Computed values

HSE06+SOC predicts that holes in Ag3Ga3SiSe8 (P-4) has a Seebeck coefficient at 300 K (doping 1e+18 per cm³) of 589 μV/K, a Seebeck coefficient at 300 K (doping 1e+19 per cm³) of 393 μV/K, a Seebeck coefficient at 300 K (doping 1e+20 per cm³) of 211 μV/K and a Seebeck coefficient at 300 K (doping 1e+21 per cm³) of 61 μV/K.

HSE06+SOC predicts that free holes in orthorhombic BeO2H2 (P2_12_12_1) has a Seebeck coefficient at 300 K (doping 1e+18 per cm³) of 646 μV/K, a Seebeck coefficient at 300 K (doping 1e+19 per cm³) of 450 μV/K, a Seebeck coefficient at 300 K (doping 1e+20 per cm³) of 268 μV/K and a Seebeck coefficient at 300 K (doping 1e+21 per cm³) of 146 μV/K.